Mg6MnO8 [Fm-3m] (-0.5% uniaxial strain along [001]) was studied in PBEsol, where its cell volume per atom equals 9.7 Å^3/atom.